Task: estimate the rVV10 result for SnSb₂S₂Te₂ (space group R3m).
Answer: mean atomic volume 29.5 Å³/atom